We ran LDA on the point defect Ir_Pb in lead dioxide (PbO2) (space group Pnma, #62) (1 in 8) (remark: doubtful: it includes the strain energy of another functional's geometry) and found that its substitution energy is -0.38 eV. When an isolated sheet of HfZrS4 (space group C2/m, #12) (2 layers) is calculated with rev-vdW-DF2, the ionization potential is 6.63 eV.